First-principles data

Task: estimate the r2SCAN result for Ti30WMo6N39 (P-31m, no. 162) (rich: N).
Answer: surface energy γ of the lowest-energy face in its most stable termination at the nitrogen-rich limit 1.75 J/m² and work function of the most stable termination of the lowest-energy surface in the N-rich limit 7.13 eV

Q: What does r2SCAN give for HfRe3N6 (P63/mcm) (rich: N)?
A: The surface energy γ of the lowest-energy face in its most stable termination at the nitrogen-rich limit is 1.68 J/m².

Task: estimate the r2SCAN result for Ti6CN5 (C2/m).
Answer: surface energy γ of the lowest-energy face in its most stable termination at the nitrogen-rich limit 1.57 J/m² and work function of the most stable termination of the lowest-energy surface in the N-rich limit 2.92 eV

Q: What does r2SCAN give for TiRe3N6 (P6_3/mcm, no. 193) (rich: N)?
A: The surface energy γ of the lowest-energy face in its most stable termination at the nitrogen-rich limit is 0.87 J/m².

Q: What does r2SCAN give for ZnTi4N3 (P63/mmc)?
A: The surface energy γ of the lowest-energy face in its most stable termination at the nitrogen-rich limit is 1.78 J/m² and the work function of the most stable termination of the lowest-energy surface in the N-rich limit is 3.16 eV.

Q: What does r2SCAN give for HfW3N6 (P6_3/mcm, no. 193) (rich: N)?
A: The surface energy γ of the lowest-energy face in its most stable termination at the nitrogen-rich limit is 1.64 J/m² and the work function of the most stable termination of the lowest-energy surface in the N-rich limit is 4.40 eV.

Q: What does r2SCAN give for Zr6B4AsN3 (P-6m2) (rich: N)?
A: The surface energy γ of the lowest-energy face in its most stable termination at the nitrogen-rich limit is 1.65 J/m² and the work function of the most stable termination of the lowest-energy surface in the N-rich limit is 5.15 eV.

Task: estimate the PBEsol result for Al4Mo5ReN12 (Amm2, no. 38) (rich: N).
Answer: surface energy γ of the lowest-energy face in its most stable termination at the nitrogen-rich limit 1.51 J/m² and work function of the most stable termination of the lowest-energy surface in the N-rich limit 4.76 eV

Task: estimate the r2SCAN result for Zr4GeN2 (Cmcm).
Answer: surface energy γ of the lowest-energy face in its most stable termination at the nitrogen-rich limit 1.51 J/m² and work function of the most stable termination of the lowest-energy surface in the N-rich limit 3.52 eV